{"compound": "Fr2HgO2", "space_group": "I4/mmm", "method": "r2SCAN", "shear modulus μ [GPa]": 9, "Young's modulus E [GPa]": 23}